1. iridium monosilicide (Pnma), C at a vacancy trap on the Si sublattice, C coordinated by 4 Ir: r²SCAN Bader charge on C -0.46 e, QTAIM atomic basin volume of C 8.8 Å^3
2. reaction Ru(C6H6)(chd)* → Ru(chd)* + C6H6* on Ru(0001) precovered with 10.1 H per nm², 1.59 nm² cell, chd: 1,3-cyclohexadiene: rev-vdW-DF2 (remark: this method missed its lab check on clean surfaces' barriers; the search may have missed a lower arrangement of the layer; the path may rise further; any barrier to entering the layer is left out; only an estimate, as no saddle converged) ETS − E(gas-phase reactant) -0.67 eV
3. amorphous phase of In-Ga-Zn-O with 2:2:1 cation stoichiometry, O atom (bonded to 1 In and 2 Ga; 2.45 Å from the defect) at interstitial H (charge -1; as H on metal; nearest metals In at 1.7 Å, Ga at 2.5 Å, Ga at 2.6 Å, Zn at 3.2 Å and Ga at 3.3 Å): HSE06 on r2SCAN geometries (remark: such values missed their lab check; a learned potential made the glass; usually not the lowest form at this charge; includes a lasting rearrangement of the glass) oxygen-17 quadrupolar coupling C_Q 5.98 MHz
4. α-aluminium oxide, (H_i–F_O) defect complex, charge state -2, C1 symmetry: RPBE at r2SCAN's lattice smallest bond length r(H–Al) at the defect centre (80-site cell, one-point Brillouin-zone sampling) 1.557 Å, smallest bond length r(F–Al) at the defect centre (80-site cell, one-point Brillouin-zone sampling) 1.723 Å
5. β-Si3N4(0001) with surface group densities of 6.0 nm⁻² (OH) and 6.0 nm⁻² (NH), reaction N-H* + Hf(OtBu)4 → N-Hf(OtBu)3* + tBuOH (Hf(OtBu)4 = tetrakis(tert-butoxo)hafnium), simulation cell cross-section 1.50 nm²: r2SCAN+rVV10 (remark: the slab has a lower form) lower bound on ν_imag of the transition state 1013 cm^-1
6. gas-phase reaction SiH2(CH3)2 → SiH2CH3 + CH3: a collision-limit estimate on ωB97M-V//PBE0-D3(BJ) with Lindemann falloff (remark: not checked against measurements) log10 of an upper bound on the rate constant in s⁻¹ at 300 °C, in 100 Pa of N2 -16.2
7. clean TiN(100) versus NH2/NH-terminated amorphous Si3N4 (4.3 and 4.3 nm⁻², respectively), initial uptake of tricarbonyl(trimethylenemethane)ruthenium after the inhibitor butanethiol (100 Pa; a layer with a one-molecule gap in each cell wherever it stays), precursor gas at 10 Pa: transition-state theory on rev-vdW-DF2//r2SCAN+rVV10 (no better than guessing on published processes) (remark: this method missed its lab check on sticking probabilities; first steps on ideal surfaces, not a film's selectivity; one patch of a glass that a learned potential made; the limits are for a further step that takes 1 s or no time; the slab has a lower form; this approach missed its lab check on selectivity; uptake on TiN(100) is rough) lower bound on log₁₀(r_TiN(100)/r_Si3N4) at 150 °C -26.4, lower bound on log₁₀(r_TiN(100)/r_Si3N4) at 250 °C -21.7, lower bound on log₁₀(r_TiN(100)/r_Si3N4) at 350 °C -18.5, log10(r_TiN(100)/r_Si3N4) upper bound (150 °C) -21.2, log10(r_TiN(100)/r_Si3N4) upper bound (250 °C) -16.2, log10(r_TiN(100)/r_Si3N4) upper bound (350 °C) -13.9
8. the gas-phase reaction TaEt5 + NH3 → TaEt4(NH2) + C2H6: ωB97M(2)//PBE0-D3(BJ) (remark: not checked against measurements) ΔH_298K for the reaction -108.5 kJ/mol
9. an isolated pair of neutral Ar and In atoms, lowest electronic state found, relative to the separate atoms: scalar-relativistic Hartree-Fock (remark: not checked against measurements) interaction energy ΔE_int at 0.25 Å 9246.1 eV, interaction energy ΔE_int at 0.3 Å 6185.5 eV, interaction energy ΔE_int at 0.35 Å 4208.3 eV, interaction energy ΔE_int at 0.4 Å 2952.8 eV, interaction energy ΔE_int at 0.45 Å 2141.9 eV, interaction energy ΔE_int at 0.5 Å 1597.7 eV
10. bare Cu(111), reaction [C4H9O3P]H* + Hf(NEtMe)4 → [C4H9O3P]Hf(NEtMe)3* + HNEtMe (Hf(NEtMe)4 = tetrakis(ethylmethylamido)hafnium) at a full inhibitor layer of butylphosphonic acid (bound by BuPO3H2 → PC4H10O3* + ½ H2; 5.4 per nm²), less one molecule per cell,, 1.48 nm² cell, gas at 10 Pa: transition-state theory on optB88-vdW//r2SCAN+rVV10 (remark: not checked against measurements; a chelated product may be lower; a product has no bond to the surface, and might desorb; an unconfirmed saddle; the reference layer relaxed to a lower form; with estimated vibrations) log10 kr (reverse reaction, kr in s⁻¹) at 250 °C 1.0
11. hydroxylated bixbyite In2O3(111) (3.4 bridging OH per nm²) with adsorbed HCl, adsorbed without dissociation, 0.56/nm²: RPA@PBEsol//r2SCAN+rVV10 (remark: not checked against measurements; at best metastable, as a reacted form is lower in r2SCAN+rVV10) adsorption energy, negative when adsorption is favourable -0.17 eV
12. polar o-Hf0.5Zr0.5O2 (Pca2_1) with a cation sublattice that is 12.5% V and 3.12% vacant, the vacancies compensating the V, σ = 0, single SQS configuration, Zr14Hf13V4O64: r²SCAN (remark: not checked against measurements; the polar phase is strongly distorted; uncertain, as one strain is very soft) Hill average of the bulk modulus, KH 126 GPa, GH 56 GPa
13. gaseous SeCl(SMe): PBE0-D3(BJ) permanent dipole moment 2.53 D, E_HOMO -6.91 eV, computed HOMO-LUMO energy gap 4.66 eV, ZPE 106.0 kJ/mol, S°(298 K) 348 J/(mol K), harmonic ν̃ of the most intense IR band 375 cm^-1
14. elemental silicon, (H_i–Sn_Si) defect complex, 0 charge state, S = 1/2, near-C3v symmetry: r2SCAN on HSE06 geometries (remark: this charge is never the stable one; sensitive to the k-mesh) total spin population on the H atoms 0.07 electrons, total spin population on the Si atoms 0.68 electrons, total spin population on the Sn atoms 0.25 electrons
15. gaseous ClCO, name: chloroformyl radical: binary-encounter-Bethe (BEB) theory on Hartree-Fock orbitals with an ωB97M-V threshold σ_max (total electron-impact ionization) 5.63 Å²
16. gallium mononitride, Rh_Ga defect, total spin moment of 1 μB in the +1 charge state and 2 μB in the 0 charge state: HISS + one-dimensional multiphonon theory with HSE06 coupling (remark: from an extrapolated curve; other routes probably dominate; such values missed their lab check badly, and real capture can be far faster) σn (direct multiphonon, 300 K, q = +1) 3.7e-23 cm²